Computed values

C4H5BrClN3 (No. 2) (+1.5% (001) biaxial strain) was studied in rVV10 (remark: doubtful), where its hole mass (harmonic mean over directions) equals 1.804 m_e.

Within DFT (LDA), C6H6Cl2N2O (No. 2) (remark: doubtful: it includes the strain energy of another functional's geometry) is found to have a formation energy of -0.35 eV/atom.

YTiTa2O8 (No. 3) was studied in DFT-HSE06, where its largest spin moment on one atom equals 0.880 μB.

SrCaY4O8 (No. 216) was studied in DFT-HSE06, where its calculated smallest direct gap equals 5.724 eV.

In4Ga3N6Sb (No. 160) was studied in SevenNet-l3i5 (machine-learned potential), where its shear modulus (Hill average) equals 30.07 GPa, its Young's modulus (Hill average) equals 82.10 GPa, its elastic constant C11 equals 157.1 GPa, its elastic constant C12 equals 75.65 GPa, its elastic constant C13 equals 70.12 GPa and its elastic constant C33 equals 166.7 GPa.

HfTiAu2 (No. 12) ([100] axis strained by +3.6%, remaining dimensions unchanged) was studied in HISS, where its calculated band gap equals 0.00 eV.

CoPt2Cu3 (Pmmm) was studied in OFR2, where its formation energy equals -0.09 eV/atom.

TiS2O6 (No. 164) was studied in optB88-vdW, where its volume equals 13.5 Å³/atom.

CrPt7 (No. 225) was studied in DFT-PBEsol, where its bulk modulus equals 271 GPa.

SrAuO2 (No. 12) (-0.5% axial strain in the [010] direction) was studied in DFT-HSE06, where its volume equals 15.9 Å³/atom.

MoNi3 (R-3m) was studied in DFT-PBEsol, where its bulk modulus equals 228 GPa.

Si5Te6 (C2/m) was studied in DFT-r2SCAN, where its mean distance from the Te site to its 5 nearest neighbours equals 2.849 Å.

Within DFT-PBEsol, Zr4Fe2Pt2SbAs3 (No. 5) (-1.5% (100) biaxial strain) is found to have a hole mass (harmonic mean over directions) of 1.309 m_e, an energy relative to the unstrained cell of 6.910 meV/atom and a mean in-plane stress, positive in tension of -4.061 GPa.

Within PET-OMat-S (machine-learned potential), cesium tribromocuprate(II) (No. 139) is found to have a shear modulus (Hill average) of 4.55 GPa, a Young's modulus (Hill average) of 11.94 GPa, an elastic constant C11 of 21.99 GPa, an elastic constant C12 of 7.55 GPa, an elastic constant C13 of 4.64 GPa and an elastic constant C33 of 18.49 GPa.

Mn2Ge (No. 194) (+1.5% (0001) biaxial strain) was studied in MS2, where its net magnetic moment equals 1.25 μB/atom.

Within DFT (LDA), rock-salt ZrN (Fm-3m) is found to have a density of states within about 0.2 eV of the Fermi level of 0.315 states/eV per atom and a mean Fermi velocity of 10.70 10⁵ m/s.